Computed values

[DFT-r2SCAN] trigonal Hg4SSe3 (space group P3m1, no. 156), (0001)-plane biaxial strain: +2.4%, cell clamped out of plane: E_strained − E_unstrained = 11.14 meV/atom, average in-plane normal stress (+ tensile, − compressive) = 2.492 GPa
[DFT-PBEsol] calcite-type GaBO3 (space group R-3c), -1.5% uniaxial strain along [1-100]: E_strained − E_unstrained = 2.241 meV/atom, uniaxial normal stress (compression negative) = -5.319 GPa
[DFT-r2SCAN] orthorhombic GaAl2P2As (space group Imm2, no. 44), strained +3% in shear between [001] and [100]: E_strained − E_unstrained = 3.903 meV/atom, shearing stress = 1.966 GPa
[PET-MAD-S 1.6 (machine-learned potential)] monoclinic Sn3Ge4Te7 (space group C2/m, no. 12), ε_biax = -1.5% in the (010) plane: E_strained − E_unstrained = 3.591 meV/atom, average in-plane normal stress (+ tensile, − compressive) = -1.346 GPa